First-principles data

With PBEsol on HSE06 geometries, we obtain for a Ga dangling bond (backed by three N) (charge -1; 0.5 Å into the Al0.25Ga0.75N from the interface at the metal face (0001) of Al0.25Ga0.75N; nearest its centre are Ga at 0.0 Å, N at 2.0 Å and N at 2.0 Å) in a stack of Si3N4 on the polar faces of Al0.25Ga0.75N (remark: atoms' shifts narrowly missed their lab check; one small model of the interface; the defect has rebonded away from its first site) an initial-state Ga 2p binding-energy shift caused by the defect (one atom 0.0 Å from the defect's centre) of -0.26 eV, an initial-state N 1s binding-energy shift caused by the defect (mean over 2 atoms 2.0 Å from the defect's centre, the lower in value of 2 sorts there) of -0.37 eV, an initial-state N 1s binding-energy shift caused by the defect (one atom 2.0 Å from the defect's centre, the higher in value of 2 sorts there) of -0.25 eV, an initial-state Si 2p binding-energy shift caused by the defect (one atom 2.5 Å from the defect's centre) of -0.99 eV, an initial-state Ga 2p binding-energy shift caused by the defect (one atom 3.1 Å from the defect's centre, the lower in value of 2 sorts there) of -0.45 eV and an initial-state Ga 2p binding-energy shift caused by the defect (mean over 2 atoms 3.1 Å from the defect's centre, the higher in value of 2 sorts there) of -0.30 eV.